{"compound": "gaseous ZrHF2", "system": "name: difluorohydridozirconium", "method": "ωB97X-D3(BJ)", "harmonic wavenumber (mode 2 of 6 in ascending order) [cm-1]": 157, "harmonic wavenumber (mode 3 of 6 in ascending order) [cm-1]": 512, "harmonic wavenumber (mode 4 of 6 in ascending order) [cm-1]": 648, "harmonic wavenumber (mode 5 of 6 in ascending order) [cm-1]": 689, "harmonic wavenumber (mode 6 of 6 in ascending order) [cm-1]": 1656}
{"compound": "reaction Al(N(CH3)2)2(CH3)* → Al(N(CH3)2)2* + CH3* on Al-terminated Al3Ti(110)", "method": "harmonic transition-state theory on RPBE//rev-vdW-DF2", "log10 of the forward rate constant in s⁻¹ (200 °C)": 6.9, "log10 of the forward rate constant in s⁻¹ (300 °C)": 8.1, "log10 of the forward rate constant in s⁻¹ (400 °C)": 8.9, "log10 of the backward rate constant in s⁻¹ (300 °C, per site at unit coverages)": 7.3, "log10 of the reaction probability per collision from the gas (300 °C)": -3.5}
{"compound": "iridium", "space_group": "Fm-3m", "system": "Cl–vacancy complex, Cl adjacent to 9 Ir, relative to the vacancy-free host and Cl2 gas", "method": "RPBE on rescaled r²SCAN geometries", "remark": "not checked against measurements", "solution energy (without zero-point energy) [eV]": 4.49, "solution energy (with zero-point energy from r2SCAN) [eV]": 4.51}
{"compound": "β-trisilicon tetranitride", "space_group": "P63/m", "system": "Os at the Si position (OsSi), total magnetic moment 0 μB for q = -2 and 1 μB for q = -3", "method": "HISS", "remark": "one charge is never the lowest (negative U); the spin is unsure; this method missed its lab check", "transition level above valence band (-2/-3) [eV]": 4.67, "transition level below conduction band (-2/-3) [eV]": 1.96}
{"compound": "CCC adsorbed on the Rh(111) surface", "method": "rev-vdW-DF2", "shortest bond from adsorbate C to surface Rh [Å]": 2.00, "C-C bond length within the adsorbate [Å]": 1.38}
{"compound": "reaction SiFI(g) + e⁻ → SiF⁺(g) + I⁻(g) + e⁻", "method": "r²SCAN-D4//ωB97X-D3(BJ)", "remark": "not checked against measurements", "thermochemical threshold energy at 0 K [eV]": 7.70}
{"compound": "dissociation of adsorbed SiBrCl into SiBr* and Cl* on Si-terminated NbSi2(10-12)", "method": "RPBE//rev-vdW-DF2", "activation barrier from the adsorbed reactant [eV]": 0.30}
{"compound": "a-HfO2 with a surface OH coverage of 6.7 per nm²", "system": "reaction Hf(NEtMe)4 → HfC12H32N4(H)* (in which the surface's O-H bond parts, with what it took from the surface in brackets; Hf(NEtMe)4 = tetrakis(ethylmethylamido)hafnium) at a full inhibitor layer of butanethiol (bound by BuSH + OH* → C4H9S* + H2O; 3.3 per nm²), lateral cell area 1.19 nm², under 10 Pa of gas", "method": "transition-state theory on r²SCAN+rVV10", "remark": "not checked against measurements; from a constrained structure, not a true saddle; one patch of a glass that a learned potential made; the product can fall back, so it assumes a further step that takes 1 s; the top may be a constrained point on the way into the layer; with estimated vibrations", "log10 of the net rate per site in s⁻¹, ignoring competing reactions (150 °C)": -3.9, "log10 of the net rate per site in s⁻¹, ignoring competing reactions (250 °C)": -6.1, "log10 of the net rate per site in s⁻¹, ignoring competing reactions (350 °C)": -8.4}
{"compound": "clean (0001) facet of Ru", "system": "tetrakis(tert-butoxo)hafnium adsorbed on a full inhibitor layer of ethanol (bound by EtOH → C2H5O* + ½ H2; 5.7 per nm²), less one molecule per cell,, 1.57 nm² supercell", "method": "transition-state theory on r²SCAN+rVV10", "remark": "not checked against measurements; with estimated vibrations", "log10 of the rate constant of molecular desorption in s⁻¹ (150 °C)": 11.4}
{"compound": "nickel disilicide", "space_group": "Fm-3m", "system": "vacancies created by randomly removing Ni atoms, c = 2.9/100 per lattice site, or 9% relative to Ni sites only, static ions, directional average", "method": "LDA + Kubo-Greenwood on PBEsol geometries", "remark": "not checked against measurements", "residual resistivity [μΩ cm]": 27.7, "residual resistivity per defect concentration [μΩ cm per % of sites]": 9.6}
{"compound": "gaseous Nb(NtBu)Cl⁺", "system": "cation of: (tert-butylimido)chloroniobium", "method": "ωB97M-V//ωB97X-D3(BJ)", "ground-state spin multiplicity": 2}
{"compound": "InAl7N8", "space_group": "Cm", "system": "Cl in an interstitial position (Cl_i), alloy with an ordered atomic arrangement", "method": "DFT (r2SCAN)", "remark": "the spin is unsure; a lower state may be missing", "unpaired electrons (charge +1)": 0.0, "unpaired electrons (charge 0)": 1, "unpaired electrons (charge -1)": 0.0, "local moment on the Cl atom (charge 0, in its PAW sphere) [μB]": 0.15}